Compound & Symmetry & Case & Theory & Remark & Result \\
\hline
CSi$_{5}$ & R32 & +0.5% biaxial strain in the (0001) plane & DFT (PBEsol) & - & strain energy E$_{s}$ 0.690 meV per atom; average in-plane stress (σ$_{xx}$ + σ$_{yy}$)/2 (tensile > 0) 1.398 GPa \\
alpha-lead(IV) oxide & - & +0.8% uniaxial strain along [001] & optPBE-vdW & - & strain energy E$_{s}$ 0.189 meV per atom; σ$_{uniaxial}$ (tensile > 0) 0.844 GPa \\
ordered Si$_{0.5}$Sn$_{0.5}$ & F$\bar{4}$3m & +1.5% biaxial strain in the (111) plane & PET-OMat-S (machine-learned potential) & - & strain energy E$_{s}$ 4.811 meV per atom; average in-plane stress (σ$_{xx}$ + σ$_{yy}$)/2 (tensile > 0) 1.748 GPa \\
α-quartz germanium oxide & - & +1.5% uniaxial strain along [1-100], other dimensions held & DFT (PBEsol) & - & strain energy E$_{s}$ 0.245 meV per atom; σ$_{uniaxial}$ (tensile > 0) 0.814 GPa \\
O3-lithium chromium oxide & - & -0.8% uniaxial strain along [0001] & MACE-MPA-0 (machine-learned potential) & not the ground state & strain energy E$_{s}$ 0.315 meV per atom; σ$_{uniaxial}$ (tensile > 0) -1.335 GPa \\
Rb$_{2}$SiH$_{6}$ & Fm$\bar{3}$m & -3% biaxial strain in the (111) plane, other dimensions held & PET-OMAD-S (machine-learned potential) & - & strain energy E$_{s}$ 3.631 meV per atom; average in-plane stress (σ$_{xx}$ + σ$_{yy}$)/2 (tensile > 0) -1.470 GPa \\
ordered W$_{0.25}$Mo$_{0.75}$N & C2/m & +1% uniaxial strain along [001] & SevenNet-0 (machine-learned potential) & - & strain energy E$_{s}$ 0.840 meV per atom; σ$_{uniaxial}$ (tensile > 0) 2.821 GPa \\
Fe$_{4}$BaO$_{7}$ & P6$_{3}$/m & +1.5% uniaxial strain along [1-100] & MACE-MPA-0 (machine-learned potential) & not the ground state & strain energy E$_{s}$ 1.173 meV per atom; σ$_{uniaxial}$ (tensile > 0) 1.797 GPa \\
Ge4SeTe3 & Pm & +0.8% uniaxial strain along [100] & r²SCAN+rVV10 & - & strain energy E$_{s}$ 8.894 meV per atom; σ$_{uniaxial}$ (tensile > 0) 0.689 GPa \\
C$_{4}$F$_{6}$ & R$\bar{3}$m & +3% biaxial strain in the (0001) plane, other dimensions held & rVV10 & - & strain energy E$_{s}$ 1.416 meV per atom; average in-plane stress (σ$_{xx}$ + σ$_{yy}$)/2 (tensile > 0) 0.496 GPa \\
Ni$_{3}$Ca$_{2}$As & R$\bar{3}$m & +1.2% shear strain between [0001] and [11-20] & PET-MAD-S 1.6 (machine-learned potential) & - & strain energy E$_{s}$ 0.208 meV per atom; shear stress 0.373 GPa \\
MoTiSe$_{2}$Te$_{2}$ & P3m1 & +2.4% biaxial strain in the (0001) plane & r²SCAN+rVV10 & - & strain energy E$_{s}$ 12.95 meV per atom; average in-plane stress (σ$_{xx}$ + σ$_{yy}$)/2 (tensile > 0) 3.577 GPa \\
zirconium monosulfide & P4/nmm & +2% uniaxial strain along [100], other dimensions held & MACE-MPA-0 (machine-learned potential) & - & strain energy E$_{s}$ 4.891 meV per atom; σ$_{uniaxial}$ (tensile > 0) 4.192 GPa \\
strontium digallide & P6/mmm & +4.5% uniaxial strain along [1-100], other dimensions held & PBEsol+D3(BJ) & doubtful & strain energy E$_{s}$ 17.82 meV per atom \\
C$_{4}$H$_{8}$N$_{10}$O$_{8}$ & P$\bar{1}$ & +1.6% biaxial strain in the (010) plane & r²SCAN+D3(BJ) & - & strain energy E$_{s}$ 0.413 meV per atom; average in-plane stress (σ$_{xx}$ + σ$_{yy}$)/2 (tensile > 0) 0.425 GPa \\
fergusonite gadolinium niobate & - & +1% biaxial strain in the (001) plane & SevenNet-0 (machine-learned potential) & - & strain energy E$_{s}$ 1.018 meV per atom; average in-plane stress (σ$_{xx}$ + σ$_{yy}$)/2 (tensile > 0) 1.170 GPa \\
VTa$_{3}$C$_{4}$ & Pm$\bar{3}$m & +1.6% uniaxial strain along [001], other dimensions held & PET-OMat-S (machine-learned potential) & - & strain energy E$_{s}$ 5.022 meV per atom; σ$_{uniaxial}$ (tensile > 0) 9.079 GPa \\
Bi$_{3}$CuAuCo & P$\bar{3}$m1 & -1.6% biaxial strain in the (11-20) plane & MACE-MPA-0 (machine-learned potential) & - & strain energy E$_{s}$ 3.587 meV per atom; average in-plane stress (σ$_{xx}$ + σ$_{yy}$)/2 (tensile > 0) -1.632 GPa \\
BiIn$_{3}$Ag$_{12}$ & Im$\bar{3}$m & -1.2% uniaxial strain along [001] & DFT (PBEsol) & - & strain energy E$_{s}$ 0.308 meV per atom; σ$_{uniaxial}$ (tensile > 0) -0.278 GPa \\
cubic perovskite BaNbO3 & Pm-3m & -1% biaxial strain in the (110) plane & PET-OMAD-S (machine-learned potential) & - & strain energy E$_{s}$ 2.681 meV per atom; average in-plane stress (σ$_{xx}$ + σ$_{yy}$)/2 (tensile > 0) -3.225 GPa \\
PtTiS$_{2}$Se$_{2}$ & P$\bar{3}$m1 & -1.5% biaxial strain in the (11-20) plane & BEEF-vdW & - & strain energy E$_{s}$ 1.977 meV per atom; average in-plane stress (σ$_{xx}$ + σ$_{yy}$)/2 (tensile > 0) -0.832 GPa \\
TiVCSi & P-3m1 & -0.8% uniaxial strain along [0001] & PET-OMAD-S (machine-learned potential) & - & strain energy E$_{s}$ 0.665 meV per atom; σ$_{uniaxial}$ (tensile > 0) -2.197 GPa \\
Cu$_{3}$Ag$_{5}$ & Amm2 & -0.8% uniaxial strain along [010] & r2SCAN meta-GGA & doubtful & strain energy E$_{s}$ 0.369 meV per atom \\
Pt$_{2}$SnSSe$_{5}$ & P3m1 & -3.6% biaxial strain in the (0001) plane & r²SCAN+D3(BJ) & - & strain energy E$_{s}$ 32.31 meV per atom; average in-plane stress (σ$_{xx}$ + σ$_{yy}$)/2 (tensile > 0) -6.545 GPa \\
CuBC4N4 & P-43m & -1% biaxial strain in the (110) plane & DFT (PBEsol) & - & strain energy E$_{s}$ 0.540 meV per atom; average in-plane stress (σ$_{xx}$ + σ$_{yy}$)/2 (tensile > 0) -0.474 GPa \\
ordered PbS$_{0.25}$Te$_{0.75}$ & P4/mmm & -1% uniaxial strain along [001] & GFN1-xTB (tight binding) & - & strain energy E$_{s}$ 2.862 meV per atom; σ$_{uniaxial}$ (tensile > 0) -3.278 GPa \\
ordered Ga$_{0.75}$Al$_{0.125}$In$_{0.125}$As$_{0.875}$Sb$_{0.125}$ & Cm & -1% uniaxial strain along [001] & PET-OMat-S (machine-learned potential) & - & strain energy E$_{s}$ 0.684 meV per atom; σ$_{uniaxial}$ (tensile > 0) -0.881 GPa \\
beta-Li3PO4 & Pmn21 & -3% uniaxial strain along [100], other dimensions held & PET-OMat-S (machine-learned potential) & - & strain energy E$_{s}$ 3.521 meV per atom; σ$_{uniaxial}$ (tensile > 0) -3.916 GPa \\
ZnCl2 & - & sheet, +1.5% biaxial strain in its plane & DFT-LDA & - & strain energy E$_{s}$ 3.251 meV per atom; mean in-plane 2D stress (positive = tensile) 0.958 N/m \\
AlSrGeH & P3m1 & +1% biaxial strain in the (10-10) plane & MS2 & - & strain energy E$_{s}$ 1.106 meV per atom; average in-plane stress (σ$_{xx}$ + σ$_{yy}$)/2 (tensile > 0) 1.047 GPa \\
ordered Hf$_{0.5}$Zr$_{0.5}$SnS$_{4}$ & P2/m & +2.25% shear strain between [100] and [010] & rev-vdW-DF2 & - & strain energy E$_{s}$ 1.348 meV per atom; shear stress 0.837 GPa \\
Bi$_{2}$Sb$_{4}$SeTe$_{8}$ & Cm & +1.2% biaxial strain in the (001) plane & rev-vdW-DF2 & - & strain energy E$_{s}$ 1.824 meV per atom; average in-plane stress (σ$_{xx}$ + σ$_{yy}$)/2 (tensile > 0) 0.734 GPa \\